Computed values

monolayer ZrS2 on graphite by r²SCAN+rVV10 with HSE06 band edges (remark: this method failed a lab check: a barrier's change between two contacts, against spectra) → E_c − E_F at the interface 0.253 eV, E_F − E_v at the interface 1.733 eV
film of BaMg₂As₂(0001) (P3̄m1) on HfGeTe₄(010) (Cmc2₁) by r²SCAN+rVV10 → work of separation per unit area 0.26 J m⁻², shortest distance across the interface 2.89 Å, interface dipole -0.09 eV
P63/mcm Ti5Si3(10-10) on F-43m CdTe(110) by r²SCAN+rVV10 → shortest distance across the interface 2.70 Å, interface dipole -0.58 eV
film of iridium(100) (Fm3̄m) on nickel oxide (100) (Fm3̄m) by r²SCAN+rVV10 (remark: this method failed a lab check: work of separation) → work of separation per unit area 1.98 J m⁻²
fluorine interstitial at the interface between SiO₂ and the Si₀.₇₅Ge₀.₂₅(001) substrate, at a coverage of 1.66 × 10¹⁴ atoms cm⁻² by HSE06 (remark: another sort of site lies lower; a lone dopant may differ; an idealized interface; this method failed its lab check) → interfacial segregation energy relative to bulk Si₀.₇₅Ge₀.₂₅ -1.45 eV
ruthenium/6H-SiC(0001̄) metal-semiconductor junction by r2SCAN → interface energy 1.30 J m⁻²
zirconium monoarsenide/6H-SiC(0001) metal-semiconductor junction by r²SCAN with HSE06 band edges (remark: this method failed its lab check) → E_c − E_F at the interface 1.04 eV, E_F − E_v at the interface 1.87 eV
Pm-3m TmAu(111) on P41212 TeO2(101) by r²SCAN+rVV10 (remark: this method failed a lab check: work of separation) → work of separation per unit area 5.06 J m⁻²
Ba₃In₂O₆(001) (I4/mmm) covered by scandium arsenide (100) (Fm3̄m) by r²SCAN+rVV10 with HSE06 band edges (remark: this method failed a lab check: a barrier's change between two metals on one substrate) → E_c − E_F at the interface -0.03 eV, E_F − E_v at the interface 2.15 eV
magnesium germanium phosphide (110) (I4̄2d)/InGaO₃(101̄2) (P6₃/mmc) stack by r²SCAN+rVV10 with HSE06 band edges → E_v(film) - E_v(substrate) 2.20 eV, E_c(film) - E_c(substrate) 0.99 eV
P21/m Ta2Se3(10-1) on P21/m TiS3(001) by r²SCAN+rVV10 with HSE06 band edges (remark: this method failed a lab check: a barrier's change between two metals on one substrate) → E_c − E_F at the interface 0.29 eV, E_F − E_v at the interface 0.79 eV
film of NbPd₃(101) (I4/mmm) on cadmium tin arsenide (110) (I4̄2d) by r²SCAN+rVV10 → shortest distance across the interface 2.54 Å, interface dipole -0.29 eV
largely disordered BeTi on amorphous HfO2 with 2 O/nm² between them by r²SCAN with HSE06 band edges (remark: a learned potential made the glass; doubtful) → E_F − E_v at the interface 4.294 eV
β-Ga2O3/β-Al0.75Ga1.25O3 on β-Ga2O3(001) by a dielectric-dependent hybrid + spin-orbit coupling → E_c(second layer) - E_c(first layer) 0.633 eV, calculated band gap E_g of the first layer 5.041 eV, calculated band gap E_g of the second layer 5.714 eV
film of LiZn(111) (Fd3̄m) on silicon nitride (101̄0) (P6₃/m) by r²SCAN+rVV10 → shortest distance across the interface 1.89 Å, interface dipole -3.37 eV
gadolinium vanadate (100) (I4₁/amd)/Ba₃P₄(010) (Fdd2) stack by r²SCAN+rVV10 with HSE06 band edges (remark: 4f levels left out) → E_v(film) - E_v(substrate) -3.94 eV, E_c(film) - E_c(substrate) -0.55 eV
film of Ti₂AlC(0001) (P6₃/mmc) on bismuth selenide (0001) (R3̄m) by r²SCAN+rVV10 (remark: this method failed a lab check: work of separation) → work of separation per unit area 3.27 J m⁻²
alumina(100) (C2/m)/InGaP₂(001) (P4̄m2) [zincblende (100)] stack by r²SCAN+rVV10 with HSE06 band edges → E_v(film) - E_v(substrate) -3.56 eV, E_c(film) - E_c(substrate) 1.30 eV
crystalline Nb3Pt on amorphous ZrO2 with 2 O/nm² between them by r²SCAN with HSE06 band edges (remark: a learned potential made the glass; doubtful) → E_F − E_v at the interface 4.031 eV
film of platinum(100) (Fm3̄m) on NdCuS₂(011) (P2₁/c) by r²SCAN+rVV10 → shortest distance across the interface 2.27 Å, interface dipole 1.17 eV
film of CuAl(001) (C2/m) on strontium selenide (100) (Fm3̄m) by r²SCAN+rVV10 → shortest distance across the interface 2.47 Å, interface dipole 1.58 eV
Mo2S3 on β-Ga2O3(001) by r2SCAN → interface energy 1.40 J m⁻²
InGaSb₂(100) (P4̄m2) [zincblende (110)] covered by arsenic(0001) (R3̄m) by r²SCAN+rVV10 with HSE06 band edges (remark: this method failed a lab check: a barrier's change between two metals on one substrate) → E_c − E_F at the interface -0.09 eV, E_F − E_v at the interface 0.21 eV
silver(111) coating on molybdenum disilicide (110) (molybdenum disilicide type) by r²SCAN+rVV10 → interface separation energy 2.16 J m⁻², work of adhesion (lesser of the work of separation and twice the metal surface energy) 2.16 J m⁻², contact angle (CA) 42 °, interface spacing 2.38 Å
Ca₃Au/cadmium selenide (101̄0) metal-semiconductor junction by r²SCAN with HSE06 band edges (remark: this method failed its lab check) → E_c − E_F at the interface -0.86 eV, E_F − E_v at the interface 2.28 eV
film of AlInN₂(010) (Pmc2₁) [wurtzite (10-10)] on lithium phosphate (101) (Pnma) by r²SCAN+rVV10 → work of separation per unit area 1.33 J m⁻², shortest distance across the interface 1.85 Å, interface dipole 0.51 eV
film of copper(I) bromide (100) (F4̄3m) on zinc selenide (100) (F4̄3m), fit 2 by r²SCAN+rVV10 → work of separation per unit interface area 1.37 J m⁻², minimum film–substrate interatomic distance 2.32 Å, interface dipole -0.17 eV
P42/mnm MgF2(100) on Fm-3m HfN(100) by r²SCAN+rVV10 (remark: an idealized interface; this method failed its lab check) → reciprocal of the frozen-ion interface capacitance per unit area -0.1 m²/F, clamped-ion EOT penalty 0.0 Å
ditantalum boride/3C-SiC(001) metal-semiconductor junction by r2SCAN → interface energy 2.36 J m⁻²
film of yttrium disilicide (101) (I4₁/amd) on scandium oxysulfide (0001) (P6₃/mmc) by r²SCAN+rVV10 → shortest distance across the interface 1.84 Å, interface dipole 0.36 eV
film of gallium arsenide (110) (F4̄3m) on LuNiSb(110) (F4̄3m) by r²SCAN+rVV10 → work of separation per unit area 1.37 J m⁻², shortest distance across the interface 2.36 Å, interface dipole 0.77 eV
zinc selenide/Hg₀.₀₆₂₅Zn₀.₉₃₇₅S₀.₆₈₇₅Te₀.₃₁₂₅, pseudomorphic on GaAs(001) by HSE06 + spin-orbit coupling → E_c(second layer) - E_c(first layer) -0.028 eV, E_v(first layer) - E_v(second layer) -0.371 eV, calculated band gap E_g of the first layer 2.318 eV, calculated band gap E_g of the second layer 1.919 eV